| Crystal | Space group | Functional | Formation enthalpy [eV atom⁻¹] |
|---|---|---|---|
| MgAgAu2 | Fm-3m | r2SCAN | -0.34 |
| Mn3OF5 | C2/m, No. 12 | r2SCAN+U | -2.73 |